Calculated properties

At the a mean-field microkinetic model on optB88-vdW//rev-vdW-DF2 (worse than guessing on published processes) level, plasma-free (thermal) ALD of Ru on Ru(101̄5) (pulse order: Ru(acac)2(CO)₂, O₂, H₂) (doses: 10 Pa for 2 s then 100 Pa for 10 s then 100 Pa for 10 s, with 5 s purges, acac: acetylacetonate) (remark: this model missed its lab check; every site acts as a step edge in the model; the precursor already loosens a ligand as it lands; the model has no sink for the precursor's carbon, so any that stays limits growth; self-limited growth) shows a net per-cycle Ru growth at 200 °C of 2.1 atoms/nm², a net per-cycle Ru growth at 300 °C of 2.5 atoms/nm² and a net per-cycle Ru growth at 400 °C of 2.4 atoms/nm².